Calculated properties

Sr3Zn4Si4 (space group Immm) by r2SCAN meta-GGA => Zn 3d orbital occupancy per atom 10, occupied Zn 3d band centre relative to EF -7.72 eV, Si 3p orbital occupancy per atom 4.0, occupied Si 3p band centre relative to EF -2.62 eV
TlBa6I5 (space group C2/m) by r2SCAN+rVV10 => Tl 6s orbital occupancy per atom 1.7, occupied Tl 6s band centre relative to EF -6.14 eV, Tl 6p orbital occupancy per atom 4.0, occupied Tl 6p band centre relative to EF -0.67 eV, Ba 5p orbital occupancy per atom 6.0, occupied Ba 5p band centre relative to EF -15.00 eV
Ca2CuAu4Ge3 (space group P-4m2) by r2SCAN meta-GGA => Ge 4p orbital occupancy per atom 3.4, occupied Ge 4p band centre relative to EF -3.40 eV
Co2ZnGa2 (space group P4/mbm) by r2SCAN meta-GGA => Ga 4p orbital occupancy per atom 2.6, occupied Ga 4p band centre relative to EF -4.12 eV
Y10Ge3Bi3 (space group P-62m) by r2SCAN meta-GGA => Bi 6s orbital occupancy per atom 1.5, occupied Bi 6s band centre relative to EF -11.73 eV, Bi 6p orbital occupancy per atom 3.7, occupied Bi 6p band centre relative to EF -3.30 eV
CuSH (space group P2_1) by r2SCAN+rVV10 => Cu 3d orbital occupancy per atom 9.8, band center ε_3d − E_VBM of occupied Cu states -2.18 eV, H 1s orbital occupancy per atom 0.6, band center ε_1s − E_VBM of occupied H states -6.54 eV, S 3p orbital occupancy per atom 4.8, band center ε_3p − E_VBM of occupied S states -4.65 eV
Mg2Ag2Bi (space group P4/mbm) by r2SCAN meta-GGA => Ag 4d orbital occupancy per atom 9.9, occupied Ag 4d band centre relative to EF -5.40 eV, Bi 6s orbital occupancy per atom 1.9, occupied Bi 6s band centre relative to EF -11.21 eV, Bi 6p orbital occupancy per atom 3.9, occupied Bi 6p band centre relative to EF -3.24 eV
LiAcPt2Sn2 (space group P-3m1) by r2SCAN meta-GGA => Ac 6d orbital occupancy per atom 2.1, occupied Ac 6d band centre relative to EF -2.58 eV, Ac 5f orbital occupancy per atom 0.4, occupied Ac 5f band centre relative to EF -2.73 eV, Pt 5d orbital occupancy per atom 9.1, occupied Pt 5d band centre relative to EF -3.38 eV
AuAsTe4 (space group C2/m) by r2SCAN+rVV10 => Au 5d orbital occupancy per atom 9.5, occupied Au 5d band centre relative to EF -4.94 eV, As 4s orbital occupancy per atom 1.9, occupied As 4s band centre relative to EF -10.89 eV, As 4p orbital occupancy per atom 3.2, occupied As 4p band centre relative to EF -3.96 eV
ScRuPdZn (space group Pmmm) by r2SCAN meta-GGA => Sc 3d orbital occupancy per atom 1.9, occupied Sc 3d band centre relative to EF -2.47 eV, Ru 4d orbital occupancy per atom 7.7, occupied Ru 4d band centre relative to EF -1.68 eV, Pd 4d orbital occupancy per atom 9.4, occupied Pd 4d band centre relative to EF -3.44 eV
zinc succinate (space group C2/c) by r2SCAN meta-GGA => O 2p orbital occupancy per atom 4.8, band center ε_2p − E_VBM of occupied O states -2.91 eV
LiV3OF11 (space group P21) by r2SCAN+U+rVV10 => V 3d orbital occupancy per atom 2.7, band center ε_3d − E_VBM of occupied V states -4.46 eV, O 2p orbital occupancy per atom 4.7, band center ε_2p − E_VBM of occupied O states -3.93 eV, F 2p orbital occupancy per atom 5.5, band center ε_2p − E_VBM of occupied F states -4.77 eV
VCr2 (space group I4/mmm) by r2SCAN meta-GGA => V 3d orbital occupancy per atom 3.9, occupied V 3d band centre relative to EF -1.57 eV, Cr 3d orbital occupancy per atom 5.1, occupied Cr 3d band centre relative to EF -1.83 eV
Cu2P8Se3I2 (space group Pbcm) by r2SCAN+rVV10 => Cu 3d orbital occupancy per atom 9.7, band center ε_3d − E_VBM of occupied Cu states -1.97 eV, P 3p orbital occupancy per atom 3.3, Se 4p orbital occupancy per atom 4.2, I 5p orbital occupancy per atom 5.5, band center ε_5p − E_VBM of occupied I states -1.89 eV
Rb2Zn(SeO4)2·6H2O (space group P21/c) by r2SCAN meta-GGA => Se 4p orbital occupancy per atom 1.4, band center ε_4p − E_VBM of occupied Se states -4.87 eV, O 2p orbital occupancy per atom 5.0, band center ε_2p − E_VBM of occupied O states -2.59 eV
ScFe2In (space group Pmma) by r2SCAN meta-GGA => In 5p orbital occupancy per atom 2.6, occupied In 5p band centre relative to EF -2.88 eV
Sr2PdCu3Ga4 (space group P-4m2) by r2SCAN meta-GGA => Pd 4d orbital occupancy per atom 9.3, occupied Pd 4d band centre relative to EF -3.40 eV, Cu 3d orbital occupancy per atom 9.7, occupied Cu 3d band centre relative to EF -3.18 eV, Ga 4s orbital occupancy per atom 1.4, occupied Ga 4s band centre relative to EF -6.20 eV
Mn2Co3Ge (space group P-3m1) by r2SCAN meta-GGA => Mn 3d orbital occupancy per atom 5.8, occupied Mn 3d band centre relative to EF -2.21 eV, Co 3d orbital occupancy per atom 7.9, occupied Co 3d band centre relative to EF -1.86 eV, Ge 4s orbital occupancy per atom 1.4, occupied Ge 4s band centre relative to EF -9.92 eV
CsCl-type CeHg by r2SCAN meta-GGA => Ce 5d orbital occupancy per atom 2.4, occupied Ce 5d band centre relative to EF -1.87 eV, Ce 4f orbital occupancy per atom 1.3, occupied Ce 4f band centre relative to EF -0.20 eV, Hg 5d orbital occupancy per atom 9.8, occupied Hg 5d band centre relative to EF -7.69 eV
HfTiAs (space group I4/mmm) by r2SCAN meta-GGA => As 4p orbital occupancy per atom 3.8, occupied As 4p band centre relative to EF -4.56 eV
Ti3FeCu2Al3 (space group P-62m) by r2SCAN meta-GGA => Al 3p orbital occupancy per atom 2.6, occupied Al 3p band centre relative to EF -3.12 eV
Ta6PdAu (space group Pm-3) by r2SCAN meta-GGA => Ta 5d orbital occupancy per atom 4.0, occupied Ta 5d band centre relative to EF -2.40 eV, Pd 4d orbital occupancy per atom 9.0, occupied Pd 4d band centre relative to EF -4.27 eV, Au 5d orbital occupancy per atom 9.4, occupied Au 5d band centre relative to EF -6.15 eV
Nb3BAs (space group Cmcm) by r2SCAN meta-GGA => Nb 4d orbital occupancy per atom 4.2, occupied Nb 4d band centre relative to EF -2.93 eV, B 2p orbital occupancy per atom 2.4, occupied B 2p band centre relative to EF -3.30 eV, As 4s orbital occupancy per atom 1.4, occupied As 4s band centre relative to EF -12.66 eV
C26H22N4O4 (space group P-1) by r2SCAN+rVV10 => N 2p orbital occupancy per atom 3.4, band center ε_2p − E_VBM of occupied N states -3.97 eV